First-principles data

At the B3LYP-D4/C-PCM with 12 explicit outer waters level, [Cu(NH$_3$)(H$_2$O)$_5$]³⁺ dissolved in water (octahedral, triplet) (remark: a structure keeps a stray imaginary mode) shows a d$_{av}$(Cu–N$_{ammine}$) of 2.043 angstrom, an average copper–water bond length of 2.019 angstrom, a number of solute–outer water hydrogen bonds with the solute as donor of 12 and a number of solute–outer water hydrogen bonds with the solute as acceptor of 4.